Q: What does HSE06 hybrid DFT give for oxygen vacancy (V_O) close to the interface between amorphous La<sub>2</sub>O<sub>3</sub> and amorphous HfO<sub>2</sub> (within a-HfO<sub>2</sub>, 5.2 Å beyond interface 2, first shell of 3 Hf) (remark: one site in one model; a metastable level; includes a wider rearrangement of the stack; not converged with the cell's size; this method missed its lab check)?
A: The transition level above valence band of amorphous La2O3 (+1/0) is 3.44 eV, the transition level below conduction band of amorphous La2O3 (+1/0) is 1.29 eV, the transition level above valence band of amorphous HfO2 (+1/0) is 4.18 eV and the transition level below conduction band of amorphous HfO2 (+1/0) is 1.37 eV.

Task: estimate the TASK result for H_i near the a-La<sub>2</sub>O<sub>3</sub>/a-SiO<sub>2</sub> interface (amorphous SiO<sub>2</sub> layer, 3.5 Å away from interface 2, bonded to 1 oxygen when the charge is +1 and to 1 silicon when it is -1) (remark: one site in one model; a metastable level in HSE06; includes a wider rearrangement of the stack; the same calculation in HSE06 missed its lab check).
Answer: transition level above valence band of amorphous La2O3 (+1/0) 4.19 eV